First-principles data

Compound, Space group, System, Method, Remark, Result
PuNi4, C2/m, -, r²SCAN, -, shear modulus 65 GPa; Young's modulus 171 GPa
InTeCl, "P21/c, No. 14", -, r²SCAN+rVV10, -, computed band gap 2.13 eV
Li3Hf2V3O10, P-1, -, r²SCAN+U, -, bulk modulus 101 GPa
PbTi2O6 (lead titanium oxide), "C2/m, No. 12", -, Boltzmann equation in the hybrid HSE06, -, "share of the lattice thermal conductivity that is tunnelling between modes at 300 K by the Boltzmann equation in HSE06 10.01 %; ratio of the lattice thermal conductivity in HSE06 at 300 K in the best direction to that in the worst 1.53; lattice thermal conductivity in HSE06 at 300 K in the worst direction 4.49 W/(m K); mean width of the phonons, as a share of their frequency, in HSE06 at 300 K 3.3 %; mean lattice thermal conductivity at 300 K by the Boltzmann equation in HSE06 5.38 W/(m K)"
MgZn2Se3 (magnesium zinc selenide), "Cc, No. 9", -, r²SCAN, -, Debye mean of the sound speeds 2.57 km/s; highest sound speed in any direction 4.82 km/s; lowest sound speed in any direction 1.80 km/s; acoustic impedance of a polycrystal 20.4 MRayl; least lattice thermal conductivity at 300 K by Cahill's model 0.58 W/(m K)
Cs2Pt3Se4 (cesium platinum selenide), "Fmmm, No. 69", -, DD-r²SCANH with spin-orbit coupling, -, computed band gap 2.48 eV
delafossite CuYO2, "R-3m, No. 166", -, Boltzmann equation in r²SCAN, -, "share of the lattice thermal conductivity that is tunnelling between modes at 300 K by the Boltzmann equation in r2SCAN 0.48 %; ratio of the best direction's lattice thermal conductivity to the worst's at 300 K by the Boltzmann equation in r2SCAN 1.38; lattice thermal conductivity in its worst direction at 300 K by the Boltzmann equation in r2SCAN 18.04 W/(m K); mean width of the phonons, as a share of their frequency, at 300 K by the Boltzmann equation in r2SCAN 1.76 %; mean lattice thermal conductivity in r2SCAN at 300 K 20.3 W/(m K)"
Sr3Al2As4 (strontium aluminum arsenide), "Pnma, No. 62", -, "r²SCAN, on the structure from HSEsol", -, electronic permittivity in r2SCAN 8.17
BiNiO4, I41md, -, r²SCAN+U, without scattering by spins, lattice thermal conductivity along a at 300 K by the Boltzmann equation in r2SCAN+U 6.53 W/(m K); lattice thermal conductivity along b at 300 K by the Boltzmann equation in r2SCAN+U 6.53 W/(m K); lattice thermal conductivity along c at 300 K by the Boltzmann equation in r2SCAN+U 10.17 W/(m K); lattice thermal conductivity in its best direction at 300 K by the Boltzmann equation in r2SCAN+U 10.17 W/(m K); mean lattice thermal conductivity with one isotope of each element at 300 K by the Boltzmann equation in r2SCAN+U 7.78 W/(m K)
PbMn2O6 (lead manganese oxide), "P-31m, No. 162", -, r²SCAN+U, -, shear modulus 90 GPa; Young's modulus 233 GPa
Sr3P4 (strontium phosphide), "Fdd2, No. 43", temperature: 300, r²SCAN, -, lattice thermal conductivity in its best direction at 300 K by the Boltzmann equation in r2SCAN 2.57 W/(m K); mean lattice thermal conductivity with one isotope of each element at 300 K by the Boltzmann equation in r2SCAN 2.31 W/(m K); share of the heat-carrying phonons' scattering that is by four-phonon collisions at 300 K by the Boltzmann equation in r2SCAN 7.5 %; free path beyond which half of the heat is carried at 300 K by the Boltzmann equation in r2SCAN 40.7 nm; lattice thermal conductivity along a at 300 K by the Boltzmann equation in r2SCAN 2.33 W/(m K); lattice thermal conductivity along b at 300 K by the Boltzmann equation in r2SCAN 2.01 W/(m K)
intermetallic HgPb4, "R-3m, No. 166", -, r²SCAN, -, net magnetic moment 0.00 μB per atom
Mg2In2S5 (magnesium indium sulfide), "P-3m1, No. 164", -, DD-r²SCANH with spin-orbit coupling, -, computed band gap 2.74 eV
intermetallic PuBi2, "Cmcm, No. 63", -, r²SCAN+rVV10, -, ratio of the second-greatest to the greatest of the three principal plasma energies 0.88; share of sunlight that a flat surface absorbs 39 %; transmittance of daylight through a film 10 nm thick 27 %; plasmonic quality −ε1/ε2 at 1550 nm 0.52; reflectance at 1550 nm 74 %; contrast of the reflectance between polarisations at 1550 nm 21 points
Mg2SeS, P-4m2, -, r²SCAN, -, density 2.71 g/cm³; energy above competing phases 26 meV/atom; cohesive energy 3.77 eV/atom
AuCN, "P6mm, No. 183", -, BSE on r²SCAN, -, linear dichroism of the C K edge 14.50 Mb; depth of the C K edge's first peak under the conduction band by the Bethe-Salpeter equation 1.0 eV
Y4S5 (yttrium sulfide), "I4/m, No. 87", -, LDA, -, net magnetic moment 0.00 μB per atom
W3Nb5Na3K5O24, "P1, No. 1", -, r²SCAN, -, computed band gap 0.00 eV
Co3Pd8, C2/m, (113) surface, r²SCAN, -, surface energy 1.57 J/m²
SrIn2As2 (strontium indium arsenide), "P63/mmc, No. 194", (10-10) surface plane, r²SCAN+rVV10, -, work function 3.40 eV
Mg2VRh5B2 (magnesium vanadium rhodium boride), "P4/mbm, No. 127", -, GGA-PBEsol, -, formation energy -0.54 eV per atom
SbSiTe3, "R-3, No. 148", -, "r²SCAN+rVV10, at 300 K with vibrations", -, volume at 300 K with vibrations by r2SCAN 32.79 Å³ per atom
Nb3S2 (niobium sulfide), "I4/mmm, No. 139", -, vdW-DF-cx, -, formation energy -0.83 eV per atom
fergusonite TaLuO4, "C2/c, No. 15", -, r²SCAN, -, bulk modulus 174 GPa